CeTi₂O₆ [No. 12], ion: O, by: vacancy, directions: 1 | r²SCAN+U (on a learned potential's structures, which DFT didn't relax again where its forces were small, with any size correction from that potential's own relaxations) (remark: here with no correction for the supercell's size) | migration barrier for O by vacancies along the easiest path: 0.48 eV
Pb₁₅TiO₁₇ [No. 25] | r²SCAN+rVV10 (on a learned potential's structures, which DFT didn't relax again where its forces were small, with any size correction from that potential's own relaxations) | migration barrier for O by vacancies along the easiest path: 0.36 eV
LaTa₃O₉ [No. 62] | r²SCAN (on a learned potential's structures, which DFT didn't relax again where its forces were small, with any size correction from that potential's own relaxations) | migration barrier for O by vacancies along the easiest path: 0.49 eV
Bi2O3 [Pa-3], ion: O, by: vacancy, directions: 1 | r²SCAN (on a learned potential's structures, which DFT didn't relax again where its forces were small, with any size correction from that potential's own relaxations) | migration barrier for O by vacancies along the easiest path: 0.44 eV